compound & space group & functional & electronic permittivity by r2SCAN \\
\hline
KZnSb & No. 194 & r²SCAN & 9.38 \\